Simulation summary

| Formula | Symmetry | System | Functional | Result |
|---|---|---|---|---|
| GaAlS3 | R32 | neutral Al-on-Ga antisite, 40-atom cell | DFT (r2SCAN) | mean outward relaxation of the nearest neighbours around the defect -0.029 Å; maximum host-atom displacement 0.040 Å |
| Sc-Ni-In-Sn compound Sc2NiIn2Sn4 | Cmmm | - | r2SCAN+rVV10 | V/N 21.9 Å^3/atom |